Crystal  Theory  Remark  Barrier to interstitial diffusion of C along [3-1-20] [eV]  Barrier to interstitial diffusion of C along [-15-40] [eV]
C diffusion along the Σ7 (0001) twist grain boundary in hcp Ru  DFT-r2SCAN  this method missed its lab check  1.89  1.89